First-principles data

crystal  space group  system  functional  remark  result
AsNO  P3₂  on the lattice of PNO  GGA-PBEsol  without LO-TO splitting  maximum zone-center phonon frequency (no LO-TO splitting) 1000 cm-1
AgAlTe2  I-42d  -  BLYP  doubtful: it includes the strain energy of another functional's geometry  formation energy per atom -0.49 eV atom⁻¹